Within r2SCAN, cubic Ga2O12Si3Yb3 [Ia-3d] (remark: the magnetic order is undecided) is found to have a net magnetic moment of 0.01 μB per atom.
Within r2SCAN, tetragonal AsO25Ta9 [I-4] is found to have a net magnetic moment of 0.00 μB per atom.
rhombohedral Br14H8N2S20ThW6 [R-3] was studied in HSE06+D3, where its net magnetic moment equals 0.00 μB per atom.
Within HSEsol, rhombohedral SSn14Te13 [R3] is found to have a net magnetic moment of 0.00 μB per atom.
Ti2TcFe [Fm-3m] was studied in r2SCAN, where its net magnetic moment equals 0.12 μB per atom.
Within r2SCAN+rVV10, orthorhombic tin monoxide [Pca21] is found to have a net magnetic moment of 0.00 μB per atom.
Within r2SCAN+U, monoclinic Ba7BiCu4Ir4O24 [Pc] (remark: the magnetic order is undecided) is found to have a net magnetic moment of 0.02 μB per atom.
tetragonal Ga2Ir2La [P4/nmm] was studied in r2SCAN, where its net magnetic moment equals 0.00 μB per atom.
Mg7Co2O9 [I4/mmm] was studied in r2SCAN+U, where its net magnetic moment equals 0.00 μB per atom.
Within r2SCAN, trigonal KN4Ti3 [P3m1] is found to have a net magnetic moment of 0.00 μB per atom.
Sr3SbO [Pm-3m] was studied in r2SCAN, where its net magnetic moment equals 0.00 μB per atom.
monoclinic aluminum niobate was studied in r2SCAN, where its net magnetic moment equals 0.00 μB per atom.
orthorhombic F3LiPb [Pnma] was studied in HSE06, where its net magnetic moment equals 0.00 μB per atom.
LuGaF6 [R-3] was studied in r2SCAN, where its net magnetic moment equals 0.00 μB per atom.
Within r2SCAN, monoclinic C2OZr4 [C2/m] is found to have a net magnetic moment of 0.00 μB per atom.
tetragonal ClO35Pb12TcTi11 [P4mm] was studied in r2SCAN, where its net magnetic moment equals 0.00 μB per atom.